First-principles data

Within transition-state theory on optB88-vdW//r2SCAN+rVV10 (no better than guessing on published processes), the initial uptake of tricarbonyl(2,3-dimethylbutadiene)ruthenium after the inhibitor (dimethylamino)trimethylsilane (100 Pa; a full layer wherever it stays) on bare Ru(0001) vs. methylated a-SiO$_2$ as a SiOCH model (2.8 nm⁻² Si-CH$_3$, 1.4 nm⁻² OH) (at 10 Pa precursor) (remark: r2SCAN+rVV10 missed its lab check on sticking probabilities; first steps on ideal surfaces, not a film's selectivity; one patch of a glass that a learned potential made; the slab may have a lower form; this approach missed its lab check on selectivity; uptake on Ru(0001) is rough; uptake on SiOCH is rough) is found to have a log10 of the ratio of the uptake rate on Ru(0001) to that on SiOCH at 150 °C of 6.4.